Computed values

Ca3In2As4 [Pnnm], (110) surface by r²SCAN+rVV10 → E_surf 0.81 J/m2
LaBO3 [Pnma], (101) surface by r²SCAN → E_surf 0.82 J/m2
tetragonal AgCuZnSnTe4 [I-4, #82] by r²SCAN+rVV10 → density 6.00 g cm⁻³, energy relative to competing phases 25 meV atom⁻¹, cohesive energy of the solid 3.02 eV per atom
Ga8SiO14 [Pmc21] by r²SCAN → magnetic moment 0.00 μ_B/atom
wolframite InTaO4 [P2/c], temperature: 300, grain: 20, mass of: In, mass: 24.3 by Boltzmann equation in r²SCAN, with In's mass set to 24.3 → κ_l,avg (300 K, BTE, r2SCAN, mass of one element modified) 12.80 W/(m K), phonon thermal conductivity κ_ph in the highest-κ direction at 300 K, from the Boltzmann equation with r2SCAN and a modified mass for one element 16.59 W/(m K), lowest directional κ_L at 300 K (r2SCAN, phonon BTE, mass of one element altered) 9.66 W/(m K), lattice thermal conductivity anisotropy κ_max/κ_min at 300 K with one element's mass changed (BTE, r2SCAN) 1.72, orientationally averaged lattice thermal conductivity κ_l at 300 K with monoisotopic elements and mass substitution on one species (Peierls–Boltzmann equation, r2SCAN) 12.81 W/(m K), average frequency-normalised phonon broadening at 300 K from Boltzmann transport in r2SCAN with a modified mass for one element 1.40 %
Al2GeO5 [Cmcm] by r²SCANh → magnetic moment 0.00 μ_B/atom
Sr3Cu2O5 [Immm] by Boltzmann equation in r²SCAN+U → κ_C/(κ_P + κ_C) at T = 300 K (r2SCAN+U phonon BTE) 5.53 %, r2SCAN+U BTE mode-averaged phonon linewidth normalized by frequency at 300 K 2.27 %
La12Ni6Zn [Im-3] by r²SCAN → compression modulus 38 GPa